Computed values

SnLaBiPbO6 [R3] was studied in rMS-RPBEl (remark: doubtful: it includes the strain energy of another functional's geometry), where its alloy formation enthalpy from the R3 parent compounds SnBi2PbO6 and SnLa2PbO6 equals 16.88 meV per atom.